Computed values

According to HSE06, a single N-for-O substitution in amorphous-phase Ga2O3 (site: O, original bonds: O–Ga 1.86 Å, O–Ga 1.90 Å, O–Ga 1.92 Å) (remark: a learned potential made the glass; not checked against measurements, and a related check on crystals missed; a single hole may be bound too weakly; one site in one model) has a (1+/0) thermodynamic transition level below the conduction band edge of 1.31 eV, a (0/1-) thermodynamic transition level below the conduction band edge of 1.55 eV, a (1+/0) thermodynamic transition level above the valence band edge of 1.96 eV and a (0/1-) thermodynamic transition level above the valence band edge of 1.72 eV. At the r2SCAN level, N_O in low-density a-InGaZnO4 (5.24 g/cm³) (O site with d(O–Ga) = 1.82 Å and d(O–In) = 2.15, 2.19 Å in the defect-free cell) (remark: a learned potential made the glass; not checked against measurements, and a related check on crystals missed; a single hole may be bound too weakly; one site in one model) shows a (1+/0) thermodynamic transition level below the conduction band edge of 1.36 eV, a (0/1-) thermodynamic transition level below the conduction band edge of 0.16 eV, a (1+/0) thermodynamic transition level above the valence band edge of 0.04 eV and a (0/1-) thermodynamic transition level above the valence band edge of 1.24 eV. According to r2SCAN, an O vacancy in amorphous In-Ga-Zn oxide (In:Ga:Zn = 2:1:2) (mean over sites) (remark: a learned potential made the glass; not checked against measurements; the RPA puts such levels lower in energy; leaves out sites that trap nothing, so probably too deep for the whole film; some of its traps are shallow in r2SCAN, and may ionise in a larger cell) has a (2+/0) thermodynamic transition level below the conduction band edge of -0.50 eV, a +2/0 defect level depth below the conduction band edge (positive = below E_C), after any hop to a lower-energy site in each charge state of -0.61 eV and a +2/0 transition level below the conduction band, with both charges kept at one site of -0.18 eV. At the DD-PBE0 level, self-trapped holes (peroxide, charge state +2) in amorphous Ga-Zn-O (Ga:Zn = 1:2) (localized within a few Å of an O site at the valence band maximum, originally coordinated by three Zn at 1.86, 1.87 and 1.87 Å) (remark: a learned potential made the glass; not checked against measurements, and a related check on crystals missed; one site in one model) shows a (2+/0) thermodynamic transition level below the conduction band edge of 2.97 eV and a (2+/0) thermodynamic transition level above the valence band edge of 0.81 eV. According to HSE06, N_O in amorphous In-Ga oxide (In:Ga = 3:1) (at the oxygen site bound to gallium at 1.81 and 1.99 Å and to indium at 2.10 Å before defect formation) (remark: a learned potential made the glass; not checked against measurements, and a related check on crystals missed; a single hole may be bound too weakly; one site in one model; includes a lasting rearrangement of the glass) has a (0/1-) thermodynamic transition level below the conduction band edge of 0.74 eV and a (0/1-) thermodynamic transition level above the valence band edge of 1.54 eV. At the HSE06 level, F_O in amorphous In-Zn oxide (In:Zn = 1:1) (originally fourfold-coordinated O site, 1.95 Å to Zn, 2.07 Å to In, 2.08 Å to Zn, 2.14 Å to In) (remark: a learned potential made the glass; not checked against measurements; one site in one model; the ion has left its site, so it's more like an interstitial near a neutral vacancy) shows a (1+/1-) thermodynamic transition level below the conduction band edge of -1.39 eV. At the r2SCAN level, interstitial O2 in a-InGaZnO with In:Ga:Zn = 5:1:6 (site beside a cavity, triplet O2 when q = 0, no metal–O bond at either end) (remark: a learned potential made the glass; not checked against measurements, and a related check on crystals missed; one site in one model; in a larger cell the conduction band may take its electrons) shows a (0/2-) thermodynamic transition level below the conduction band edge of 0.00 eV and a (1-/2-) thermodynamic transition level below the conduction band edge of -0.40 eV. According to r2SCAN, a-In-Zn-O (In:Zn = 1:3) containing an O_i defect (at a site where it rests at charge 0 as a peroxide ion, with O bonded to Zn at 1.99 Å, In at 2.20 Å, In at 2.52 Å, and O bonded to Zn at 1.95 Å, In at 2.14 Å) (remark: a learned potential made the glass; not checked against measurements, and a related check on crystals missed; the RPA puts such levels lower in energy; one site in one model) has a (0/2-) thermodynamic transition level below the conduction band edge of 0.29 eV. At the r2SCAN level, N on O's site in amorphous Ga-Zn oxide (Ga:Zn = 1:1) (at an O site originally bonded to Ga at 1.80 Å, Ga at 1.83 Å, Zn at 1.95 Å) (remark: a learned potential made the glass; not checked against measurements, and a related check on crystals missed; a single hole may be bound too weakly; one site in one model) shows a (1+/0) thermodynamic transition level below the conduction band edge of 1.24 eV, a (0/1-) thermodynamic transition level below the conduction band edge of 0.43 eV, a (1+/0) thermodynamic transition level above the valence band edge of 0.52 eV and a (0/1-) thermodynamic transition level above the valence band edge of 1.33 eV. According to HSE06, N_O in amorphous In-Ga-Zn-O (In:Ga:Zn = 3:1:1) (O site with bonds of 1.86 Å to Ga, 2.06 Å to Zn, and 2.34 and 2.48 Å to In before substitution) (remark: a learned potential made the glass; not checked against measurements, and a related check on crystals missed; the RPA puts such levels lower in energy; one site in one model) has a (1+/1-) thermodynamic transition level below the conduction band edge of 0.30 eV. According to HISS, N_O in amorphous In-Ga-Zn-O (In:Ga:Zn = 1:1:2) (originally four-coordinate O site, 2.04 Å to In, 2.07 Å to Zn, 2.10 Å to Zn, 2.17 Å to In) (remark: a learned potential made the glass; not checked against measurements, and a related check on crystals missed; a single hole may be bound too weakly; one site in one model) has a (1+/0) thermodynamic transition level below the conduction band edge of 1.31 eV, a (0/1-) thermodynamic transition level below the conduction band edge of 1.35 eV, a (1+/0) thermodynamic transition level above the valence band edge of 2.11 eV and a (0/1-) thermodynamic transition level above the valence band edge of 2.07 eV. According to DD-PBE0, O interstitial in amorphous In-Ga-Zn-O (In:Ga:Zn = 1:2:1) (at a site where it rests at charge 0 as a peroxide ion, with O bonded to Zn at 2.04 Å, Zn at 2.04 Å, Zn at 2.05 Å, and O bonded to Ga at 2.01 Å, In at 2.20 Å) (remark: a learned potential made the glass; not checked against measurements, and a related check on crystals missed; one site in one model; includes a lasting rearrangement of the glass) has a (0/2-) thermodynamic transition level below the conduction band edge of 1.58 eV and a (0/2-) thermodynamic transition level above the valence band edge of 2.19 eV. At the HSE06 level, interstitial O2 in a-InGaZnO with In:Ga:Zn = 2:1:1 (located by a void, where at net charge 0 it sits as triplet molecular O2, one end forming a 2.43 Å In–O bond and the other O free of metal bonds) (remark: a learned potential made the glass; not checked against measurements, and a related check on crystals missed; one site in one model) shows a (0/2-) thermodynamic transition level below the conduction band edge of 0.55 eV, a (0/1-) thermodynamic transition level below the conduction band edge of 0.84 eV and a (1-/2-) thermodynamic transition level below the conduction band edge of 0.26 eV. At the r2SCAN level, N_O in amorphous In-Ga-Zn-O (In:Ga:Zn = 5:1:3) (fourfold O site in the pristine host, with Ga at 1.88 Å and In at 2.16, 2.18 and 2.23 Å) (remark: a learned potential made the glass; not checked against measurements, and a related check on crystals missed; the RPA puts such levels lower in energy; one site in one model) shows a (1+/1-) thermodynamic transition level below the conduction band edge of 0.33 eV. At the HISS level, N on O's site in amorphous In-Ga-Zn oxide (In:Ga:Zn = 4:2:3) (at an O site originally bonded to In at 2.07 Å, In at 2.10 Å, In at 2.17 Å) (remark: a learned potential made the glass; not checked against measurements, and a related check on crystals missed; one site in one model) shows a (1+/1-) thermodynamic transition level below the conduction band edge of 0.77 eV and a (1+/1-) thermodynamic transition level above the valence band edge of 2.38 eV. According to HSE06, N_O in amorphous In-Ga oxide (In:Ga = 1:2) (mean over 3 sites with 3 Ga around the replaced O) (remark: a learned potential made the glass; not checked against measurements, and a related check on crystals missed; a single hole may be bound too weakly) has a (1+/0) thermodynamic transition level below the conduction band edge of 1.03 eV, a (0/1-) thermodynamic transition level below the conduction band edge of 0.98 eV, a (1+/0) thermodynamic transition level above the valence band edge of 1.90 eV and a (0/1-) thermodynamic transition level above the valence band edge of 1.95 eV.